First-principles data

- CoGe2 (space group C2/m): PBEsol average of the 11 shortest interatomic distances from the Co site 2.637 Å